Calculated properties

At the HSE06 ΔSCF level, an As atom (bonded to 1 S at 2.39 Å, 1 Ga at 2.60 Å and 1 In at 2.69 Å; bonded to the added S; 0.9 Å into the In0.5Ga0.5As from the interface) at an As dangling bond (backed by one As, one Ga and one In) with S in place of the As (charge 0; 1.3 Å into the In0.5Ga0.5As from the interface) in a stack of Al2O3 on the As-terminated In0.5Ga0.5As(001) surface (remark: atoms' shifts narrowly missed their lab check; one small model of the interface; the alloy is an ordered stand-in) shows an As 3d binding energy shift referenced to the average in the interior of defect-free In0.5Ga0.5As of 0.52 eV. According to r²SCAN ΔSCF, a silver atom occupying a gallium lattice site in zincblende GaAs (F-43m) (charge -2, atom: As with 3 Ga at 2.40 Å and 1 Ag at 2.51 Å, 2.5 Å from the defect) (remark: such values missed their lab check; one k-point can split like atoms by about 0.3 eV) has an As 3d XPS chemical shift relative to the defect-free host of -0.99 eV, an initial-state As 3d binding-energy shift with respect to the pristine crystal of -1.00 eV and a final-state contribution to the As 3d core-level shift relative to the perfect crystal of 0.01 eV. According to HSE06 ΔSCF on r²SCAN geometries, the tin-vacancy pair (Sn_In–V_Ga) in CuAu-I ordered In0.5Ga0.5As (P-4m2) (In and Ga in alternate (001) planes (the real alloy is mostly random), charge -2, atom: As with 1 Ga at 2.47 Å, 1 Sn at 2.59 Å and 1 In at 2.62 Å, 2.3 Å from the defect) (remark: such values missed their lab check; one k-point can split like atoms by about 0.3 eV) has an As 3d XPS chemical shift relative to the defect-free host of -0.61 eV. According to PBEsol ΔSCF on r²SCAN geometries, Si on As's site next to a vacancy of B in cubic BAs (F-43m) (charge -2, atom: As with 3 B at 2.06 to 2.10 Å, 2.0 Å from the defect) (remark: such values missed their lab check; one k-point can split like atoms by about 0.3 eV) has an As 3d XPS chemical shift relative to the defect-free host of -1.93 eV.